Simulation summary

Formula, Space group, Case, Method, Remark, Result, measured
ClCsSe3, #160, -, GGA-PBEsol, doubtful, mean high-frequency relative permittivity 4.087; static refractive index n(0) averaged over directions 2.022, -
BiNaS2, #166, P-3m1 starting geometry, GGA-PBEsol, -, mean high-frequency relative permittivity 8.649; static refractive index n(0) averaged over directions 2.941, -
N4S3SeSr10, #1, -, GGA-PBEsol, doubtful, mean high-frequency relative permittivity 6.044; static refractive index n(0) averaged over directions 2.458, -
BiCsGeI6, #163, -, GGA-PBEsol, -, mean high-frequency relative permittivity 4.708; static refractive index n(0) averaged over directions 2.170, -
rock-salt BrK, -, +1.5% [111] uniaxial strain, PBEsol+D3(BJ), -, mean high-frequency relative permittivity 2.607; static refractive index n(0) averaged over directions 1.615; birefringence (n_e − n_o) 0.002, "unstrained BrK (Fm-3m): electronic permittivity 2.35 (290 K); unstrained BrK (NaCl type, Fm-3m): refractive index 1.559 (at 589 nm, 291 K)"
BaHNaO, #129, -, HLE16, -, mean high-frequency relative permittivity 3.203; static refractive index n(0) averaged over directions 1.790; birefringence (n_e − n_o) 0.050, -
Na4O5Se, #79, -, EV93, -, mean high-frequency relative permittivity 2.684; static refractive index n(0) averaged over directions 1.638, -
CdMg2O4Zn, #156, (0001)-plane biaxial strain: -1.2%, r²SCAN, doubtful, mean high-frequency relative permittivity 3.777; static refractive index n(0) averaged over directions 1.944, -
Al3GaP4, #25, (100)-plane biaxial strain: -1.5%, GGA-PBEsol, doubtful, mean high-frequency relative permittivity 8.861; static refractive index n(0) averaged over directions 2.977, -
AgNaO2, #47, -, GGA-PBEsol, doubtful, mean high-frequency relative permittivity 5.792; static refractive index n(0) averaged over directions 2.407, -
Cs3H4KPd2, #38, -, GGA-PBEsol, doubtful, mean high-frequency relative permittivity 5.367; static refractive index n(0) averaged over directions 2.317, -
teepleite (BClH4Na2O4), -, -, EV93, -, mean high-frequency relative permittivity 2.307; static refractive index n(0) averaged over directions 1.519; birefringence (n_e − n_o) -0.023, "refractive index 1.519 (teepleite, at 589 nm, in the basal plane)"
As2KPb2Rb, #156, -, GGA-PBEsol, doubtful, mean high-frequency relative permittivity 12.21; static refractive index n(0) averaged over directions 3.494, -
CdPbSSe, #160, -, GGA-PBEsol, doubtful, mean high-frequency relative permittivity 14.58; static refractive index n(0) averaged over directions 3.819, -
C2H7N3S2, P-1, -, r²SCAN, -, mean high-frequency relative permittivity 3.848; static refractive index n(0) averaged over directions 1.962, -
MgTe, F-43m, -, GGA-PBEsol, -, mean high-frequency relative permittivity 5.583; static refractive index n(0) averaged over directions 2.363; birefringence (n_e − n_o) 0.000, -
LaScSe3, #11, -, GGA-PBEsol, doubtful, mean high-frequency relative permittivity 9.838; static refractive index n(0) averaged over directions 3.136, -
AlMgNbOs, #216, -, GGA-PBEsol, doubtful, mean high-frequency relative permittivity 28.49; static refractive index n(0) averaged over directions 5.338, -
Bi2CaS4, #97, -, AK13, -, mean high-frequency relative permittivity 8.918; static refractive index n(0) averaged over directions 2.986, -
Li2InGaSe4, I-42m, -, GGA-PBEsol, doubtful, mean high-frequency relative permittivity 7.442; static refractive index n(0) averaged over directions 2.728, -
Hg3PbS2Se2, #42, -, HLE16, -, mean high-frequency relative permittivity 6.708; static refractive index n(0) averaged over directions 2.590, -
Cs4Cu2PSb, Amm2, -, GGA-PBEsol, doubtful, mean high-frequency relative permittivity 7.338; static refractive index n(0) averaged over directions 2.709, -
AgCdS4Sb, #82, -, EV93, -, mean high-frequency relative permittivity 5.448; static refractive index n(0) averaged over directions 2.334, -
KAlO2, Pbca, +0.8% biaxial strain in the (001) plane, GGA-PBEsol, -, mean high-frequency relative permittivity 2.760; static refractive index n(0) averaged over directions 1.661, unstrained KAlO2 (Pbca): refractive index 1.603 (at 589 nm)